DFT results

Compound	Space group	System	Theory	(110) surface energy (lowest-energy termination) [J/m²]
LaPt₄Hg	F-43m, #216	face: (1 1 0)	r²SCAN	1.16